First-principles data

When K2NiTe2 (Immm, No. 71) is calculated with r2SCAN+rVV10, the E_f is -0.8 eV/atom.
When ScAsS (P3m1) is calculated with DFT-r2SCAN, the E_f is -1.5 eV/atom.
When Ga3GeSbAs2 (Imm2, No. 44) (wavelength: 850, thickness: 800, diameter: 10, bias: 2.8, gap: HSE06, bands: hse06) is calculated with HSE06, with r2SCAN's spin-orbit correction, the calculated photodiode band gap is 0.75 eV.
When WPt (Pmma) is calculated with Eliashberg theory (on r2SCAN's linear response, with PBEsol's spin-orbit correction), the γ (r2SCAN, with SOC correction if any) is 4.02 mJ/(mol K²), the superconducting transition temperature from anisotropic Eliashberg theory in r2SCAN, including any correction for spin-orbit coupling is 0.3 K, the electron-phonon coupling constant λ is 0.36, the isotropic Eliashberg Tc (r2SCAN, SOC-corrected where applicable) is 0.0 K, the λ⟨ω²⟩ (r2SCAN, with any SOC correction) is 114 meV² and the electron-phonon-coupling-weighted log-average phonon energy is 16.6 meV.